First-principles data

bilayer of WSSe (Se-W-S from the bottom) on MoSSe (Se-Mo-S from the bottom) midway between AbA BaB and AbA CbC stacking, stacking listed bottom to top, anions in uppercase, layers strained to a common in-plane lattice constant; rev-vdW-DF2 (remark: not checked against measurements; sensitive to the choice of valence shells); energy relative to AbA BaB stacking: 23.90 meV per unit cell; vertical separation between the closest atomic planes of neighboring layers: 3.236 Å
W-doped InGaZnO4 (R3m, 11.1% of In sites substituted, 1.4×10²¹ cm⁻³), crystalline, Ga and Zn in distinct layers, ordered neutral dopants, lattice constants fixed at pristine r2SCAN values, dopant site symmetry m, SOC neglected; LAK on r²SCAN geometries (remark: not checked against measurements; dopant states pin the Fermi level, so the carrier count is an estimate); change in VBM energy due to doping, with the host atom cores as reference: -0.009 eV; spectral weight retained by the valence band edge: 99 %; atom-projected weight of W at the valence band edge E_V: 0.1 %; spin splitting at the top of the valence band (E_minority − E_majority): 0.003 eV; change in CBM energy due to doping, with the host atom cores as reference: 0.045 eV; spectral weight retained by the conduction band edge: 89 %
gas-phase reaction e + ReO2Br → ReO2 + Br⁺ + 2e; r²SCAN-D4//ωB97X-D3(BJ) (remark: not checked against measurements); thermochemical onset at 0 K: 16.02 eV
amorphous InGaZnO_x (In/Ga/Zn molar ratio 2/1/2), O atom (bonded to 2 In and 2 Zn; 3.56 Å from the defect) at interstitial H (charge -1; as a hydroxyl; nearest metals Zn at 2.6 Å, In at 2.7 Å, In at 2.7 Å, Zn at 2.9 Å and In at 2.9 Å); HSE06 on r²SCAN geometries (remark: such values missed their lab check; a learned potential made the glass; it may ionize in a larger cell; metals trap two of the electrons, and in HSE06 such forms are almost never as stable as charge +1; the sign means little, as η is near 1); ¹⁷O quadrupole coupling constant (C_Q): -1.85 MHz
antipolar Pbca-HfO2 with 12.5% of the host cations replaced by ytterbium and 3.12% of the oxygen sites left vacant to compensate, fully relaxed, single Hf28Yb4O62 SQS; HSE06 on r²SCAN+rVV10 geometries (remark: not checked against measurements; 4f levels left out); computed VBM–CBM gap (counting any defect levels): 5.45 eV
bare C54-TiSi2(001), reaction MoO2Cl2 → MoO2Cl* + Cl* at a full inhibitor layer of (dimethylamino)trimethylsilane (bound by SiMe3(NMe2) → SiC3H9* + C2H6N*; 1.3 per nm²), less one molecule per cell,, 1.57 nm² cell; rev-vdW-DF2//r²SCAN+rVV10 (remark: not checked against measurements; its electronic state is in doubt; the slab has a lower form); reaction energy before product desorption, relative to the separated reactants: -4.77 eV
RhCl(PF3) dissociation into RhCl and PF3 on the Si-terminated (011) surface of MnP-type RhSi (lattice axes b < a < c); harmonic transition-state theory on rev-vdW-DF2 (remark: this method missed its lab check on barriers; a much lower path may exist); log10 k_f(200 °C) in s⁻¹: -3.5; log10 k_f(300 °C) in s⁻¹: -0.7; log10 k_f(400 °C) in s⁻¹: 1.2; log10 of the backward rate constant in site⁻¹ s⁻¹ at 300 °C and unit coverages: 3.6
Mg-doped wurtzite ZnO with Mg on 50% of cation sites, (0001) film, biaxial strain ε = 0%, one Zn24Mg24O48 quasirandom cell, no domain walls; DFT (r2SCAN) (remark: the same calculation in r2SCAN+rVV10 missed its lab check); d33,f (clamped film, out-of-plane): 8.09 pm/V
Al2Lu (space group Fd-3m), Lu on Al's site; PBEsol + dilute-defect thermodynamics (remark: not checked against measurements); E_f^eff (300 °C, stoichiometric): 1.49 eV; effective formation energy at 300 °C with 0.2 at.% excess Al: 2.99 eV; effective formation energy at 300 °C with 0.2 at.% excess Lu: 0.00 eV
silicon adatom on a free-standing trigonal-prismatic (2H) MoS2 monolayer; hybrid DFT (HSE06) (remark: not checked against measurements); binding energy of the free neutral atom to the sheet (positive if bound): 1.17 eV
NiSi2 (space group Fm-3m), unsupported (111) film with a thickness of 1.24 nm, made, 12-atomic-layer slab, both surfaces Si-terminated, unrelaxed spacing of 0.78 Å to the subsurface Ni layer, ordered H adlayer (8 atoms/nm²) on the top surface, T = 300 K, transport along [10-1]; PBEsol on rescaled r²SCAN geometries (remark: not checked against measurements); ballistic Landauer conductance per unit width at μ − E_F = -0.2 eV: 7.76 G₀/nm; ballistic Landauer conductance per unit width at μ − E_F = -0.1 eV: 7.50 G₀/nm; ballistic Landauer conductance per unit width at μ − E_F = +0.1 eV: 8.73 G₀/nm; ballistic Landauer conductance per unit width at μ − E_F = +0.2 eV: 8.84 G₀/nm
gaseous Sn(SH)3, name: tris(sulfanyl)tin; ωB97X-D3(BJ); zero-point energy: 0.756 eV; min. harmonic vib. freq.: 74 cm^-1; highest harmonic vibrational frequency: 2749 cm^-1
adsorbed Ti(CH3)Cl3 on the Al-terminated γ-TiAl(110) surface; RPBE//rev-vdW-DF2 (remark: the same calculation in rev-vdW-DF2 missed its lab check on binding energies); harmonic free energy of adsorption at 10 Pa and 200 °C: 0.34 eV; harmonic free energy of adsorption at 10 Pa and 300 °C: 0.64 eV; harmonic free energy of adsorption at 10 Pa and 400 °C: 0.93 eV
TiC (space group Fm-3m), one B atom captured by the C monovacancy, B adjacent to 6 Ti, counting the cost of creating the vacancy, α-rhombohedral boron as B source, pure C as sink for the removed atom; PBEsol on rescaled r²SCAN geometries (remark: not checked against measurements); solution energy without ZPE correction: 1.14 eV
α-AlF3(01-12) decorated with a single added AlF3 unit, reaction AlI* + F* + HI(g) → AlI2* + HF(g) at the added Al atom (originally bonded to 5 F), 1.92 nm² supercell; rev-vdW-DF2//r²SCAN+rVV10 (remark: not checked against measurements; a state may be metastable); ligand uptake energy (negative = exothermic): 0.56 eV
clean amorphous InGaZnO4 surface, O atom (bonded to C and Si, and to Ga of the surface) of intact adsorbed Si(OEt)4, surface coverage 0.86 nm⁻²; PBEsol ΔSCF on r²SCAN+rVV10 geometries (remark: not checked against measurements; one small patch, and a learned potential made the glass; at best metastable, as a reacted form is lower); O 1s core-level shift (CLS) referenced to O bonded to C and Si in gas-phase tetraethoxysilane: -0.03 eV
Al(CH2CHCH2)Cl* → Al(CH2CHCH2)* + Cl* on Al/Ir-terminated IrAl(110); RPBE//rev-vdW-DF2 (remark: the top lies below the separated reactants or products); activation energy (E_a) relative to the adsorbed reactant state: 0.72 eV
amorphous In-Ga-Zn oxide (In:Ga:Zn = 5:1:3), O atom (bonded to 4 In; 2.63 Å from the defect) at interstitial H (charge -1; as H on metal; nearest metals In at 1.8 Å, In at 2.3 Å, In at 2.4 Å, Zn at 2.7 Å and In at 3.4 Å); HSE06 on r²SCAN geometries (remark: such values missed their lab check; a learned potential made the glass; usually not the lowest form at this charge; includes a lasting rearrangement of the glass); ¹⁷O quadrupole coupling constant (C_Q): -1.47 MHz
tetragonal P42/nmc phase of Hf0.5Zr0.5O2 with 3.12% of the O sublattice left vacant without charge compensation, ε_xx = ε_yy = -2% referred to the polar phase's (111) plane, this phase's own lowest-energy orientation, one SQS realization, Hf16Zr16O62; DFT (LDA) (remark: the same calculation in r2SCAN+rVV10 missed its lab check; linear only in small fields; functionals disagree widely); orientationally averaged static dielectric constant, clamped cell: 59.9; static ε^S_33 in the film frame, fourfold axis at ~55° to the film normal: 95.2; lowest principal static dielectric constant at constant strain: 19.5; intermediate principal clamped static permittivity ε^S: 37.0; ε_max^S (static, largest principal value): 123.1
V_O defect in the Pt(111)–m-HfO2(010)–Pt(111) sandwich, interface 1, 2.1 Å from the electrode's outermost plane, site bonded to 2 Hf and 1 Pt, 9.4×10¹³ /cm²; DFT (r2SCAN) (remark: one site in one model; only its sign was checked against measurements); ΔΦ_e, positive for increasing effective work function: -0.23 eV
asymmetrical tilt grain boundary Σ3 (55-1)/(117), rotation axis [1-10], in fcc Rh; LAK + Landauer transport (remark: the same calculation in r2SCAN missed its lab check); area-normalized resistance: 0.293 fΩ m²; mean reflection coefficient for electrons arriving from the (55-1) grain: 40.2 %; mean reflection coefficient for electrons arriving from the (117) grain: 41.8 %; Landauer conductance per unit cross-sectional area: 1.396 ×10¹⁵ S/m²
zinc-blende GeSi (space group F-43m), P on Si's site; hybrid DFT (HSE06) (remark: a further charge may be stable; this method missed its lab check); highest stable charge state: 1 e; lowest value of q among the stable charge states: 0.00 e
alpha-GaN, (Mn_Ga + V_Ga) complex, net magnetization 2 μB (q = -1), 3 μB (q = -2); DFT (r2SCAN) (remark: the spin is unsure; may be a broken-symmetry spin state; such barriers missed their lab check, and real ones can be far lower); ΔE_b for electron capture, q = -1 (classical, from potential energy curves along the configuration coordinate): 0.01 eV; ΔE_b for e⁻ capture (Marcus), initial charge state -1: 0.03 eV
wurtzite GaN with Lu on 33.3% of the cation sites, stress-free, one quasi-random Ga32Lu16N48 cell; r²SCAN+rVV10 (remark: not checked against measurements); ε_11^S (static, ⊥ c): 10.44; static dielectric constant along c at fixed strain: 12.94
alpha-Al2O3 (space group R-3c), F on O's site next to Zn on Al's site, charge 0, atom: Al with 5 O at 1.84 to 1.95 Å and 1 F at 1.89 Å, 1.9 Å from the defect; PBEsol ΔSCF on r²SCAN geometries (remark: such values missed their lab check, which had only other elements); Al 2p BE shift vs. pristine crystal: 0.40 eV
dissociation of gaseous SiH2(NiPr2) into SiH2 and NiPr2; CCSD(T)//ωB97X-D3(BJ) (remark: not checked against measurements); 0 K bond dissociation energy: 2.90 eV
4H-SiC, Sn_C, polytype 4H, site C_h, charge state 0, N_def = 1E20 cm^-3; HSE06 (partly with r²SCAN force constants) + T-matrix and Boltzmann transport (remark: the same calculation in r2SCAN missed its lab check; from a small supercell, whose images affect the defect strongly); average defect scattering rate of 2 THz phonons from the force-constant difference alone: 0.14 ns⁻¹; average defect scattering rate of 3 THz phonons from the force-constant difference alone: 0.72 ns⁻¹; average defect scattering rate of 4 THz phonons from the force-constant difference alone: 2.5 ns⁻¹; average defect scattering rate of 6 THz phonons from the force-constant difference alone: 23 ns⁻¹; average defect scattering rate of 8 THz phonons from the force-constant difference alone: 200 ns⁻¹; average defect scattering rate of 12 THz phonons from the force-constant difference alone: 100 ns⁻¹
amorphous SiO2 with 4.1 OH/nm², H2O adsorbed on a full inhibitor layer of trimethoxy(propyl)silane (bound by Si(nPr)(OMe)3 + H* → SiC5H13O2* + CH4O; 2.8 per nm²), surface cell area 1.45 nm²; transition-state theory on ωB97M-V//r²SCAN+rVV10 (remark: r2SCAN+rVV10 missed its lab check on layers' densities and losses; one patch of a glass that a learned potential made; the slab has a lower form); Arrhenius activation energy E_a,des for desorption of the intact molecule, T = 250 °C: 0.30 eV; log10(k_des/s⁻¹) for molecular desorption at 150 °C: 12.3; log10(k_des/s⁻¹) for molecular desorption at 250 °C: 13.0
bare monoclinic-phase HfO2 (-111) substrate, O atom (bonded to H and C, and to Hf of the surface; donating an H bond to O) of intact adsorbed acetylacetone (enol), surface coverage 0.76 nm⁻²; r²SCAN+rVV10 (remark: at best metastable, as a reacted form is lower); O-H bond distance: 1.01 Å; O-C bond distance: 1.46 Å; O–Hf bond length to the surface: 2.23 Å; H-bond distance between its own H and the accepting O atom: 1.61 Å; vertical offset Δz from the highest non-H atom of the pre-adsorption surface: 1.2 Å
hydrogenated amorphous silicon, with 10% H (modelled as H12Si108), one CH4 molecule, at one cell's lowest site, centred 2.53 Å from the nearest atom of the undisturbed glass, closest contact H to H 2.21 Å; r²SCAN on r²SCAN+rVV10 geometries (remark: not checked against measurements; a learned potential made the glass); gas insertion energy E_ins (w.r.t. the free gas, negative for binding): -0.02 eV
slab model of the orthorhombic Pca21 ZrO2 (001) surface (free-standing, 6 cation layers), c as the polar axis, 1×2 slab, 1 O²⁻ removed from the negative side and placed on the positive side in each 53 Å² cell; r²SCAN+rVV10 (remark: not checked against measurements); cation-plane spacing d(1–2), numbered inwards from the face at the positive end of the polarisation: 2.572 Å; cation-plane spacing d(2–3), numbered inwards from the face at the positive end of the polarisation: 2.513 Å; cation-plane spacing d(3–4), numbered inwards from the face at the positive end of the polarisation: 2.511 Å; cation-plane spacing d(4–5), numbered inwards from the face at the positive end of the polarisation: 2.559 Å; cation-plane spacing d(5–6), numbered inwards from the face at the positive end of the polarisation: 2.564 Å
disordered RuO2 on Ru(0001) with an OH density of 3.8 nm⁻² (ruthenium native-oxide model), reaction O-H* + HfCl4 → O-HfCl3* + HCl at a full inhibitor layer of acetylacetone (enol) (bound by Hacac + OH* → C5H7O2* + H2O; 2.5 per nm²), surface cell area 1.57 nm²; rev-vdW-DF2//r²SCAN+rVV10 (remark: not checked against measurements; from a constrained structure, not a true saddle; its electronic state is in doubt; one patch of a glass that a learned potential made; the true top may be higher); apparent barrier (transition state vs. separated reactants): -0.80 eV; E_TS − E_IS, with the adsorbed state as initial state (IS): 0.63 eV; change in transition-state energy due to the inhibitor (inhibited − uninhibited, most favorable site on each): -0.14 eV